formula, system, method, remark, result
H at an interstitial site in a-In2O3, "simulation cell of 180 atoms, sample ID 1", HSE06 + transition-state theory with r²SCAN prefactors, "a learned potential made the glass; the activation energy is too high, to judge by measurements", log10 of the defect diffusion coefficient in cm²/s for charge state +1 at 100 °C -16.6; log10 of the defect diffusion coefficient in cm²/s for charge state +1 at 200 °C -13.6; log10 of the defect diffusion coefficient in cm²/s for charge state +1 at 300 °C -11.6; log10 of the defect diffusion coefficient in cm²/s for charge state +1 at 400 °C -10.2
"H_i defect in amorphous In-Ga-Zn oxide, cation ratio In:Ga:Zn = 4:1:1", mean value over samples, HSE06 (relaxed in HSE06) + transition-state theory with r²SCAN prefactors, "a learned potential made the glass; the activation energy is too high, to judge by measurements", log10 of the defect diffusion coefficient in cm²/s for charge state +1 at 100 °C -19.4; log10 of the defect diffusion coefficient in cm²/s for charge state +1 at 200 °C -15.5; log10 of the defect diffusion coefficient in cm²/s for charge state +1 at 300 °C -13.0; log10 of the defect diffusion coefficient in cm²/s for charge state +1 at 400 °C -11.3
O-vacancy defect in an a-In-Zn-O film composition of In:Zn = 1:5 (atomic), mean value over samples, HISS + transition-state theory with r²SCAN prefactors, a learned potential made the glass; not checked against measurements, "log10 of the effective defect diffusivity in cm²/s at 100 °C, Fermi level at the conduction band minimum, including trapping at charge 0 -22.1; log10 of the effective defect diffusivity in cm²/s at 200 °C, Fermi level at the conduction band minimum, including trapping at charge 0 -17.6; log10 of the effective defect diffusivity in cm²/s at 300 °C, Fermi level at the conduction band minimum, including trapping at charge 0 -14.6; log10 of the effective defect diffusivity in cm²/s at 400 °C, Fermi level at the conduction band minimum, including trapping at charge 0 -12.5"
an O vacancy in amorphous Ga-Zn oxide (Ga:Zn = 2:1), 168-atom sample no. 6, DD-PBE0 + transition-state theory with r²SCAN prefactors, a learned potential made the glass; not checked against measurements; the highest saddle's energy is only estimated, log10 of the defect diffusion coefficient in cm²/s for charge state +2 at 100 °C -17.9; log10 of the defect diffusion coefficient in cm²/s for charge state +2 at 200 °C -14.5; log10 of the defect diffusion coefficient in cm²/s for charge state +2 at 300 °C -12.3; log10 of the defect diffusion coefficient in cm²/s for charge state +2 at 400 °C -10.7
O-vacancy defect in an a-In-Zn-O film composition of In:Zn = 1:2 (atomic), "simulation cell of 156 atoms, sample ID 4", HSE06 (relaxed in HSE06) + transition-state theory with r²SCAN prefactors, a learned potential made the glass; not checked against measurements, log10 of the defect diffusion coefficient in cm²/s for charge state +2 at 100 °C -16.7; log10 of the defect diffusion coefficient in cm²/s for charge state +2 at 200 °C -13.7; log10 of the defect diffusion coefficient in cm²/s for charge state +2 at 300 °C -11.8; log10 of the defect diffusion coefficient in cm²/s for charge state +2 at 400 °C -10.4
an O vacancy in amorphous In-Ga-Zn oxide (In:Ga:Zn = 3:1:1), 168-atom sample no. 5, HSE06 + transition-state theory with r²SCAN prefactors, a learned potential made the glass; not checked against measurements; corrected for the glass's own relaxation, log10 of the defect diffusion coefficient in cm²/s for charge state +2 at 100 °C -13.9; log10 of the defect diffusion coefficient in cm²/s for charge state +2 at 200 °C -11.5; log10 of the defect diffusion coefficient in cm²/s for charge state +2 at 300 °C -9.9; log10 of the defect diffusion coefficient in cm²/s for charge state +2 at 400 °C -8.9
vacant O site in amorphous InGaZnO4, "simulation cell of 168 atoms, sample ID 8", r²SCAN + transition-state theory, a learned potential made the glass; not checked against measurements; corrected for the glass's own relaxation; a lower path may be missing, "log10 of the effective defect diffusivity in cm²/s at 100 °C, Fermi level at the conduction band minimum, including trapping at charge 0 -18.8; log10 of the effective defect diffusivity in cm²/s at 200 °C, Fermi level at the conduction band minimum, including trapping at charge 0 -15.1; log10 of the effective defect diffusivity in cm²/s at 300 °C, Fermi level at the conduction band minimum, including trapping at charge 0 -12.8; log10 of the effective defect diffusivity in cm²/s at 400 °C, Fermi level at the conduction band minimum, including trapping at charge 0 -11.2"
an O vacancy in amorphous Ga-Zn oxide (Ga:Zn = 1:2), mean over samples, r²SCAN + transition-state theory, a learned potential made the glass; not checked against measurements, log10 of the defect diffusion coefficient in cm²/s for charge state +2 at 100 °C -20.5; log10 of the defect diffusion coefficient in cm²/s for charge state +2 at 200 °C -16.4; log10 of the defect diffusion coefficient in cm²/s for charge state +2 at 300 °C -13.7; log10 of the defect diffusion coefficient in cm²/s for charge state +2 at 400 °C -11.8
interstitial hydrogen in amorphous indium gallium oxide (In:Ga = 1:5), "simulation cell of 180 atoms, sample ID 1", r²SCAN + transition-state theory, "a learned potential made the glass; the activation energy is too high, to judge by measurements", "log10 of the effective defect diffusivity in cm²/s at 100 °C, Fermi level at the conduction band minimum, including trapping at charge -1 -20.3; log10 of the effective defect diffusivity in cm²/s at 200 °C, Fermi level at the conduction band minimum, including trapping at charge -1 -16.3; log10 of the effective defect diffusivity in cm²/s at 300 °C, Fermi level at the conduction band minimum, including trapping at charge -1 -13.7; log10 of the effective defect diffusivity in cm²/s at 400 °C, Fermi level at the conduction band minimum, including trapping at charge -1 -11.9"
"H_i defect in amorphous In-Ga-Zn oxide, cation ratio In:Ga:Zn = 5:1:6", mean value over samples, DD-PBE0 + transition-state theory with r²SCAN prefactors, "a learned potential made the glass; the activation energy is too high, to judge by measurements", "log10 of the effective defect diffusivity in cm²/s at 100 °C, Fermi level at the conduction band minimum, including trapping at charge -1 -15.9; log10 of the effective defect diffusivity in cm²/s at 200 °C, Fermi level at the conduction band minimum, including trapping at charge -1 -12.9; log10 of the effective defect diffusivity in cm²/s at 300 °C, Fermi level at the conduction band minimum, including trapping at charge -1 -10.9; log10 of the effective defect diffusivity in cm²/s at 400 °C, Fermi level at the conduction band minimum, including trapping at charge -1 -9.5"
an O vacancy in amorphous In-Zn oxide (In:Zn = 5:1), 174-atom sample no. 6, HISS + transition-state theory with r²SCAN prefactors, a learned potential made the glass; not checked against measurements; the highest saddle's energy is only estimated, log10 of the defect diffusion coefficient in cm²/s for charge state +2 at 100 °C -20.0; log10 of the defect diffusion coefficient in cm²/s for charge state +2 at 200 °C -16.0; log10 of the defect diffusion coefficient in cm²/s for charge state +2 at 300 °C -13.4; log10 of the defect diffusion coefficient in cm²/s for charge state +2 at 400 °C -11.6
interstitial hydrogen in amorphous gallium zinc oxide (Ga:Zn = 5:1), "simulation cell of 174 atoms, sample ID 1", HISS + transition-state theory with r²SCAN prefactors, "a learned potential made the glass; the activation energy is too high, to judge by measurements", "log10 of the effective defect diffusivity in cm²/s at 100 °C, Fermi level at the conduction band minimum, including trapping at charge -1 -24.2; log10 of the effective defect diffusivity in cm²/s at 200 °C, Fermi level at the conduction band minimum, including trapping at charge -1 -19.2; log10 of the effective defect diffusivity in cm²/s at 300 °C, Fermi level at the conduction band minimum, including trapping at charge -1 -16.0; log10 of the effective defect diffusivity in cm²/s at 400 °C, Fermi level at the conduction band minimum, including trapping at charge -1 -13.7"
"H_i defect in amorphous In-Ga-Zn oxide, cation ratio In:Ga:Zn = 4:2:3", mean value over samples, HSE06 (relaxed in HSE06) + transition-state theory with r²SCAN prefactors, "a learned potential made the glass; the activation energy is too high, to judge by measurements", "log10 of the effective defect diffusivity in cm²/s at 100 °C, Fermi level at the conduction band minimum, including trapping at charge -1 -20.1; log10 of the effective defect diffusivity in cm²/s at 200 °C, Fermi level at the conduction band minimum, including trapping at charge -1 -15.9; log10 of the effective defect diffusivity in cm²/s at 300 °C, Fermi level at the conduction band minimum, including trapping at charge -1 -13.2; log10 of the effective defect diffusivity in cm²/s at 400 °C, Fermi level at the conduction band minimum, including trapping at charge -1 -11.4"
oxygen vacancy in 1:1:4 amorphous In-Ga-Zn oxide (In:Ga:Zn cation ratio), "simulation cell of 156 atoms, sample ID 3", r²SCAN + transition-state theory, a learned potential made the glass; not checked against measurements, "log10 of the effective defect diffusivity in cm²/s at 100 °C, Fermi level at the conduction band minimum, including trapping at charge 0 -19.1; log10 of the effective defect diffusivity in cm²/s at 200 °C, Fermi level at the conduction band minimum, including trapping at charge 0 -15.3; log10 of the effective defect diffusivity in cm²/s at 300 °C, Fermi level at the conduction band minimum, including trapping at charge 0 -12.8; log10 of the effective defect diffusivity in cm²/s at 400 °C, Fermi level at the conduction band minimum, including trapping at charge 0 -11.1"
O-vacancy defect in an a-In-Ga-O film composition of In:Ga = 2:1 (atomic), "simulation cell of 180 atoms, sample ID 4", HSE06 + transition-state theory with r²SCAN prefactors, a learned potential made the glass; not checked against measurements, log10 of the defect diffusion coefficient in cm²/s for charge state +2 at 100 °C -21.1; log10 of the defect diffusion coefficient in cm²/s for charge state +2 at 200 °C -16.9; log10 of the defect diffusion coefficient in cm²/s for charge state +2 at 300 °C -14.1; log10 of the defect diffusion coefficient in cm²/s for charge state +2 at 400 °C -12.2
oxygen vacancy in 10:1:1 amorphous In-Ga-Zn oxide (In:Ga:Zn cation ratio), "simulation cell of 177 atoms, sample ID 3", HISS + transition-state theory with r²SCAN prefactors, a learned potential made the glass; not checked against measurements; the highest saddle's energy is only estimated; corrected for the glass's own relaxation, log10 of the defect diffusion coefficient in cm²/s for charge state +2 at 100 °C -21.3; log10 of the defect diffusion coefficient in cm²/s for charge state +2 at 200 °C -17.1; log10 of the defect diffusion coefficient in cm²/s for charge state +2 at 300 °C -14.3; log10 of the defect diffusion coefficient in cm²/s for charge state +2 at 400 °C -12.4
an O vacancy in amorphous In-Ga oxide (In:Ga = 1:1), 180-atom sample no. 5, r²SCAN + transition-state theory, a learned potential made the glass; not checked against measurements, log10 of the defect diffusion coefficient in cm²/s for charge state +2 at 100 °C -16.4; log10 of the defect diffusion coefficient in cm²/s for charge state +2 at 200 °C -13.4; log10 of the defect diffusion coefficient in cm²/s for charge state +2 at 300 °C -11.4; log10 of the defect diffusion coefficient in cm²/s for charge state +2 at 400 °C -10.1
"H_i defect in amorphous In-Ga-Zn oxide, cation ratio In:Ga:Zn = 1:2:1", "simulation cell of 171 atoms, sample ID 7", r²SCAN + transition-state theory, "a learned potential made the glass; the activation energy is too high, to judge by measurements", log10 of the defect diffusion coefficient in cm²/s for charge state +1 at 100 °C -17.7; log10 of the defect diffusion coefficient in cm²/s for charge state +1 at 200 °C -14.2; log10 of the defect diffusion coefficient in cm²/s for charge state +1 at 300 °C -12.0; log10 of the defect diffusion coefficient in cm²/s for charge state +1 at 400 °C -10.5
O-vacancy defect in an a-In-Zn-O film composition of In:Zn = 1:1 (atomic), mean value over samples, r²SCAN + transition-state theory, a learned potential made the glass; not checked against measurements, "log10 of the effective defect diffusivity in cm²/s at 100 °C, Fermi level at the conduction band minimum, including trapping at charge 0 -17.7; log10 of the effective defect diffusivity in cm²/s at 200 °C, Fermi level at the conduction band minimum, including trapping at charge 0 -14.5; log10 of the effective defect diffusivity in cm²/s at 300 °C, Fermi level at the conduction band minimum, including trapping at charge 0 -12.4; log10 of the effective defect diffusivity in cm²/s at 400 °C, Fermi level at the conduction band minimum, including trapping at charge 0 -10.9"
oxygen vacancy in 2:1:1 amorphous In-Ga-Zn oxide (In:Ga:Zn cation ratio), mean value over samples, r²SCAN + transition-state theory, a learned potential made the glass; not checked against measurements, "log10 of the effective defect diffusivity in cm²/s at 100 °C, Fermi level at the conduction band minimum, including trapping at charge 0 -19.3; log10 of the effective defect diffusivity in cm²/s at 200 °C, Fermi level at the conduction band minimum, including trapping at charge 0 -15.5; log10 of the effective defect diffusivity in cm²/s at 300 °C, Fermi level at the conduction band minimum, including trapping at charge 0 -13.1; log10 of the effective defect diffusivity in cm²/s at 400 °C, Fermi level at the conduction band minimum, including trapping at charge 0 -11.4"
O-vacancy defect in an a-Ga-Zn-O film composition of Ga:Zn = 1:5 (atomic), mean value over samples, HISS + transition-state theory with r²SCAN prefactors, a learned potential made the glass; not checked against measurements, log10 of the defect diffusion coefficient in cm²/s for charge state +2 at 100 °C -23.1; log10 of the defect diffusion coefficient in cm²/s for charge state +2 at 200 °C -18.5; log10 of the defect diffusion coefficient in cm²/s for charge state +2 at 300 °C -15.5; log10 of the defect diffusion coefficient in cm²/s for charge state +2 at 400 °C -13.4
"H_i defect in amorphous In-Ga-Zn oxide, cation ratio In:Ga:Zn = 5:1:3", "simulation cell of 168 atoms, sample ID 6", HSE06 + transition-state theory with r²SCAN prefactors, "a learned potential made the glass; the activation energy is too high, to judge by measurements", log10 of the defect diffusion coefficient in cm²/s for charge state +1 at 100 °C -19.0; log10 of the defect diffusion coefficient in cm²/s for charge state +1 at 200 °C -15.1; log10 of the defect diffusion coefficient in cm²/s for charge state +1 at 300 °C -12.7; log10 of the defect diffusion coefficient in cm²/s for charge state +1 at 400 °C -10.9
oxygen vacancy in 3:1:2 amorphous In-Ga-Zn oxide (In:Ga:Zn cation ratio), "simulation cell of 168 atoms, sample ID 2", DD-PBE0 + transition-state theory with r²SCAN prefactors, a learned potential made the glass; not checked against measurements, "log10 of the effective defect diffusivity in cm²/s at 100 °C, Fermi level at the conduction band minimum, including trapping at charge 0 -21.3; log10 of the effective defect diffusivity in cm²/s at 200 °C, Fermi level at the conduction band minimum, including trapping at charge 0 -17.2; log10 of the effective defect diffusivity in cm²/s at 300 °C, Fermi level at the conduction band minimum, including trapping at charge 0 -14.6; log10 of the effective defect diffusivity in cm²/s at 400 °C, Fermi level at the conduction band minimum, including trapping at charge 0 -12.7"
oxygen vacancy in 1:3:6 amorphous In-Ga-Zn oxide (In:Ga:Zn cation ratio), "simulation cell of 154 atoms, sample ID 6", DD-PBE0 + transition-state theory with r²SCAN prefactors, a learned potential made the glass; not checked against measurements; corrected for the glass's own relaxation, "log10 of the effective defect diffusivity in cm²/s at 100 °C, Fermi level at the conduction band minimum, including trapping at charge 0 -33.9; log10 of the effective defect diffusivity in cm²/s at 200 °C, Fermi level at the conduction band minimum, including trapping at charge 0 -27.3; log10 of the effective defect diffusivity in cm²/s at 300 °C, Fermi level at the conduction band minimum, including trapping at charge 0 -23.0; log10 of the effective defect diffusivity in cm²/s at 400 °C, Fermi level at the conduction band minimum, including trapping at charge 0 -20.0"